Calculated properties

| compound | symmetry | case | theory | result | experiment |
|---|---|---|---|---|---|
| rhombohedral Ga₂O₃ | R-3, #148 | - | LDA | computed smallest valence-to-conduction band gap at the same k-point 3.017 eV | Ga2O3 (β, C2/m): smallest direct gap 4.9 eV (ARPES) |
| Sc2ZnAl | P4/mmm | +3% biaxial strain in the (110) plane | SG4 | density of states N(E) averaged over approximately EF ± 0.2 eV 0.667 states/eV per atom; Fermi-surface average of vF 3.456 10⁵ m/s; elastic strain energy 18.07 meV atom⁻¹; mean in-plane stress (negative in compression) 5.015 GPa | - |